First-principles data

We ran rev-vdW-DF2 with HSE06 band edges on interstitial K in diamond cubic Si (Fd-3m) (with the pure elements as reservoirs) (remark: a lower state may be missing; not checked against measurements) and found that its midgap formation energy is 4.03 eV and its lowest-formation-energy charge state at midgap is 1 e. When Cr at an interstitial site in monoclinic HfO₂ (P2₁/c) is calculated with r²SCAN, the chromium Bader net charge at a total defect charge of +5 is 2.08 e, the chromium Bader net charge at a total defect charge of +4 is 1.93 e, the chromium Bader net charge at a total defect charge of +3 is 1.74 e, the chromium Bader net charge at a total defect charge of +2 is 1.37 e, the chromium Bader net charge at a total defect charge of +1 is 1.06 e and the chromium Bader net charge at a total defect charge of 0 is 0.81 e. We ran PBE0-D3(BJ)//ωB97X-D3(BJ) on the appearance of Cl⁺ from gaseous IrO₂Cl₂ under electron impact (co-products: IrO₂Cl + 2 e⁻) (remark: not checked against measurements) and found that its 0 K thermochemical threshold energy is 14.48 eV. When the aqueous cleavage of the Si-Si bond of Si(AsH2)(SiH3)(OH)-SiH3 (a cluster model of silicon with arsenic) by F⁻ (associative pathway, 3 additional explicit waters, etchant concentration 1 mol/L) is calculated with PBE0-D3(BJ)/SMD//B3LYP-D4 (remark: this method missed its lab check), the free energy of the pre-reaction complex with respect to the isolated reactants at 25 °C is 19.8 kJ mol⁻¹, the ΔG‡(TS1) vs. separated reactants (Si–F formation, 25 °C) is 47.8 kJ mol⁻¹, the G_rel of the intermediate (adduct, 25 °C, separated reactants as reference) is 33.5 kJ mol⁻¹, the ΔG‡ measured from the separated reactants at 25 °C (TS2: Si–Si scission and H transfer) is 76.5 kJ mol⁻¹ and the free energy of the product complex with respect to the isolated reactants at 25 °C is -39.5 kJ mol⁻¹. We ran r2SCAN with HSE06 band edges on P-site C in zinc-blende BP (F4̄3m) (Δμi = 0 for all elements, relative to the elemental phases) (remark: not checked against measurements) and found that its midgap formation energy is 2.18 eV and its lowest-formation-energy charge state at midgap is -1 e. We ran rev-vdW-DF2 on Mo₄O₁₁ (P2₁/c) (remark: has imaginary modes) and found that its energy difference E(Pnma) − E(this phase) is 0.004 eV/atom and its energy difference E(Pna21) − E(this phase) is 0.003 eV/atom. When an O atom (bonded to 1 In and 3 Zn at 1.97 to 2.21 Å) in non-crystalline In–Ga–Zn oxide with [In]:[Ga]:[Zn] = 1:1:4 (melt-quench model no. 2, without defects) is calculated with LAK on r2SCAN geometries (remark: such values missed their lab check; a learned potential made the glass), the C_Q(¹⁷O) is -2.30 MHz. We ran DD-r2SCAN on Mo at an interstitial site in corundum (Al₂O₃) (most stable geometry for each charge state) (remark: the supercell may bias an open shell's anisotropy; not checked against measurements) and found that its P_min (q = +1, EF at VBM), lowest principal value of the elastic dipole tensor Pij (P > 0 for expansion) is 25.0 eV, its middle eigenvalue of the elastic dipole tensor, charge state +1, EF at the valence band maximum (positive for lattice expansion) is 27.4 eV and its highest principal component of the elastic dipole tensor, P_max (charge state +1, Fermi level at the valence band maximum, positive for expansion of the host) is 37.9 eV. When the splitting of adsorbed cyclo[CH(SiI)CHCHCHCH] into surface-bound Cp and SiI fragments on the PtSi(011) slab terminated by silicon (cell edges b < a < c) is calculated with optB88-vdW//rev-vdW-DF2 (remark: not checked against measurements), the energy change of the surface reaction, each species adsorbed on its own is 0.41 eV. We ran r2SCAN+rVV10 on rev-vdW-DF2 geometries on an ordered monolayer of the alcohol C10H5F17O (R-OH → RO* + H*, R = 1H,1H,2H,2H-perfluorodecyl, H* on a surface anion) on pristine Cu₂O(111) (surface density 2.15 molecules per nm², 2 in each cell) (remark: not checked against measurements; a non-stoichiometric surface may be more stable; protons moved, so the layer isn't quite the equation's product; includes a rearrangement of the surface) and found that its SAM formation energy per molecule vs the unfunctionalized surface and gas-phase precursor (negative if exothermic) is -2.01 eV. We ran r2SCAN on r2SCAN+rVV10 geometries on one HCl molecule in a-SiOCN containing 11 at.% H (Si₄₀O₄₀N₁₈C₁₀H₁₄ cell) (site of lowest insertion energy in one supercell, nearest atom of the unperturbed glass 2.79 Å from its center, tightest contact H–O 1.88 Å) (remark: not checked against measurements; the glass is a bond-switching model; for the intact gas, which may also react with the glass) and found that its ΔE_sol (free gas → dissolved state, negative if exothermic) is -0.29 eV. When an O atom (bonded to 1 Ga and 3 Zn; 3.01 Å from the defect) at an O vacancy holding one H (charge +1; as H on metal; the missing O was bonded to 1 In, 1 Ga and 1 Zn; nearest metals Ga at 2.0 Å, Zn at 2.3 Å, In at 2.7 Å, Zn at 3.3 Å and Zn at 3.5 Å) in non-crystalline In–Ga–Zn oxide with [In]:[Ga]:[Zn] = 1:3:6 is calculated with r²SCAN (remark: not checked against measurements; a learned potential made the glass; includes a lasting rearrangement of the glass; without the cell's charged background, about 0.2 eV higher per unit of positive charge; with the core hole its sign may differ), the initial-state ΔBE(O 1s) vs. the O mean in the defect-free film is 0.31 eV and the ΔEB(O 1s, initial state) with respect to the same site in the defect-free cell is -0.05 eV. When an O atom (bonded to 2 In and 1 Ga; 3.32 Å from the defect) at an O vacancy (charge 0; the missing O was bonded to 2 In and 2 Zn; nearest metals Zn at 1.6 Å, Zn at 1.9 Å, In at 2.1 Å, In at 2.5 Å and Ga at 3.4 Å) in non-crystalline In–Ga–Zn oxide with [In]:[Ga]:[Zn] = 2:1:1 is calculated with r²SCAN (remark: not checked against measurements; a learned potential made the glass; with the core hole its sign may differ), the initial-state ΔBE(O 1s) vs. the O mean in the defect-free film is -0.23 eV and the ΔEB(O 1s, initial state) with respect to the same site in the defect-free cell is 0.03 eV. When Ga-site Si paired with a Zn vacancy in InGaZnO₄ (P2/m) (Ga and Zn ordered in rows, charge -1, C1 symmetry, local vibrational mode: the highest of 4, mainly a stretch of O-Si) is calculated with r²SCAN, the squared amplitude of the normalised mass-weighted eigenvector on one O atom at a distance of 1.62 Å from the defect Si is 0.56 and the mode kinetic energy fraction on the defect Si is 0.39. When the band of the C-H stretch of CH3 bonded to N (the 2nd highest in wavenumber of 5 such; 4 modes per cell) at the reacting site after the step Hf(NMe2)4 → Hf(NMe2)3* + NMe2* on Ru(0001) (clean) (in-plane cell area of 1.0 nm²) is calculated with rev-vdW-DF2 (remark: the product may have lower forms), the mean length of the bonds involved in the stretch is 1.110 Å. We ran rev-vdW-DF2 on MoCl₄ adsorbed on the Mo(110) surface precovered with 10.7 × 10^14 NH/cm² (in-plane cell area 1.12 nm²) (remark: the layer rearranges into a higher form than its reference, and a lower one may exist; an adsorbed state may be short-lived) and found that its shortest bond from adsorbate Mo to surface Mo is 2.59 Å, its shortest Cl–Mo bond length between adsorbate and surface is 2.59 Å and its longest Mo-Cl bond length in the adsorbate is 2.63 Å. We ran optB88-vdW//rev-vdW-DF2 on the TiSi₂(131) surface step CH₃CH₂CH₃(ad) → CH₃CH₂CH₂(ad) + H(ad) (Strukturbericht C54, Si/Ti-terminated, cell edges a < b < c) (remark: the same calculation in rev-vdW-DF2 missed its lab check; the barrier may be too low, as DFT didn't follow the whole path) and found that its ETS − EIS, with the adsorbed reactant as initial state is 0.90 eV and its apparent activation barrier, referenced to the gas-phase reactant is 0.17 eV. When Sn-site Ti in cassiterite (SnO₂) (charge +1, spin 1/2, about C2v symmetry, nucleus: Sn with 6 O at 2.06 to 2.09 Å, 3.73 Å from the atom with the most spin, mean of 2 alike) is calculated with DD-PBE0 on HSE06 geometries, the local spin population from Voronoi analysis is 0.000 electrons. When a ferroelectric Pca2_1 Hf₀.₅Zr₀.₅O₂(001) film sandwiched between Al(111) electrodes under short-circuit conditions (idealized single-domain stack with sharp interfaces, ordered alloy film of 8 cation planes, its in-plane lattice imposed on cubic close-packed Al, polarization taken as the change from cubic fluorite) is calculated with r2SCAN+rVV10 (remark: not checked against measurements; the electrode is strained by up to 6.9%), the out-of-plane zero-field polarization of the structure at the film center, relative to cubic fluorite is 56.6 μC/cm2, the electric displacement D at the film center is 56.7 μC/cm2 and the out-of-plane strain at the film center relative to bulk with the same in-plane lattice parameters is -0.1 %. We ran G0W0 from r2SCAN + r2SCAN relaxation energies on Hf-site Au in ordered Hf₀.₅Zr₀.₅O₂ (P1̄) (atomically ordered alloy) (remark: spin-orbit coupling matters here, and is left out; less sure for a partly filled d or f shell; the host's gap may be too narrow; not converged with the cell's size; not checked against measurements) and found that its (-/+) defect level above the top of the valence band is 1.26 eV. When the reaction Sc(Cp)* → Sc(cyclo[CCHCHCHCH])* + H* on Al/Sc-terminated Al3Sc(111) precovered with 13.8 Al per nm² (in-plane cell area 1.16 nm²) is calculated with harmonic transition-state theory on RPBE//rev-vdW-DF2, the log10 kf(200 °C) in s⁻¹ is -6.8, the log10 kf(300 °C) in s⁻¹ is -3.4 and the log10 kf(400 °C) in s⁻¹ is -1.1. When Ta(Hf) substitutional point defect at the 180° domain wall with (010) wall plane in FE orthorhombic Pca2_1 HfO₂ (locally Pbca boundary, tetragonal motif reversed, polar layers not offset, defect with charge +1 at (0, 0, 0) in the paraelectric parent cell, 53 Å² of boundary per defect, boundary motion via O ions crossing the metal-atom plane) is calculated with PBEsol on r2SCAN+rVV10 geometries (remark: not checked against measurements; uncorrected for its images' field, which can attract the wall), the energy barrier for the domain wall to step through the defect in the easier direction is 0.900 eV, the barrier to the wall stepping through the defect in the less favorable direction is 0.908 eV, the highest overall energy barrier for domain-wall motion past the defect in the easier direction is 0.934 eV and the Ea for domain-wall motion past the defect (overall, hard direction) is 0.934 eV. We ran r2SCAN+rVV10 on the etch step *In + *PH + HF(g) + H2O(g) → *In-F + *PH-H + H2O(g) (HF splitting its H-F bond over In and PH, with H2O as the proton's relay) on InP(100)-(2×2), ending in P dimers with one H each (surface area of 1.39 nm² per cell) (remark: not checked against measurements) and found that its Ea from the adsorbed state is 0.79 eV, its transition-state energy relative to the separated reactants is -0.30 eV and its reverse barrier from the adsorbed products is 0.88 eV. When an O atom (bonded to 2 In and 1 Ga; 3.39 Å from the defect) at an O vacancy holding one H (charge +1; as H on metal; the missing O was bonded to 2 In and 2 Ga; nearest metals Ga at 1.8 Å, Ga at 2.0 Å, In at 2.3 Å, In at 2.4 Å and Ga at 3.4 Å) in non-crystalline In–Ga–Zn oxide with [In]:[Ga]:[Zn] = 4:1:1 is calculated with LAK on r2SCAN geometries (remark: such values missed their lab check; a learned potential made the glass), the C_Q(¹⁷O) is 3.71 MHz. When layered hexagonal (held flat) AlN with B on 8.33% of the cation sites (clamped to the wurtzite phase's (0001) plane at -2% biaxial strain, one quasi-random Al44B4N48 cell) is calculated with GGA-PBEsol (remark: not checked against measurements), the energy above the wurtzite film is 502.0 meV per formula unit. We ran transition-state theory on r2SCAN+rVV10 on butanal adsorbed on bare Co(0001) (0.84 nm² cell, gas at 10 Pa) and found that its log10(equilibrium coverage) of the molecularly adsorbed species at 250 °C, as a fraction of sites and with reactions neglected is -1.5. When B on Si's site next to a vacancy of N in β-Si3N4 (P63/m) (charge -1, spin 1/2, on the N site with 3 Si at a mean 1.73 Å, about Cs symmetry, nucleus: B with 3 N at 1.47 to 1.50 Å, part of the defect, 3.37 Å from the atom with the most spin) is calculated with DD-PBE0 on HSE06 geometries (remark: this charge is never the stable one), the ¹¹B isotropic HFCC is 0.16 MHz, the b(¹¹B) (A∥ = a + 2b) is 0.76 MHz, the e²qQ/h for ¹¹B is 3.39 MHz and the local spin population from Voronoi analysis is 0.011 electrons. When the etch reaction Cu(s) + 2 Htfac(g) → Cu(tfac)2(g) + H2(g) (tfac = trifluoroacetylacetonate) of Cu bulk (Fm-3m) is calculated with r2SCAN+rVV10, the total reaction energy per atom removed is 0.96 eV. When Fe_4 cluster supported on a WSe₂ monolayer (lowest-energy structure found, unreacted with the surface) is calculated with HSE06+D3(BJ)//r2SCAN+rVV10 (remark: the same calculation in r2SCAN+rVV10 missed its lab check), the energy gain per atom on clustering of isolated adatoms (positive if clustering is favorable) is 1.06 eV and the mean adsorption energy per atom relative to free atoms (positive = exothermic) is 1.55 eV. We ran HSE06 (relaxed in HSE06) on a single O₂ molecule in an interstitial position in amorphous 2:1 In-Ga oxide (site next to a void, relaxing at q = 0 to triplet O₂ with no O–metal bonds) (remark: a learned potential made the glass; not checked against measurements, and a related check on crystals missed; one site in one model; includes a lasting rearrangement of the glass) and found that its (2-/0) defect level below the bottom of the conduction band is 0.23 eV. We ran B2GP-PLYP-D3(BJ)//ωB97X-D3(BJ) on the gas-phase dissociation Si(O)H → SiO + H (remark: not checked against measurements) and found that its 0 K bond dissociation energy is 0.90 eV. When gaseous W(CO)4(N2)⁻ (doublet, anion of: tetracarbonyl(dinitrogen)tungsten) is calculated with ωB97X-D3(BJ), the Hirshfeld spin pop. per CO ligand (max) is 0.20 and the Hirshfeld spin population on the dinitrogen ligand is 0.19.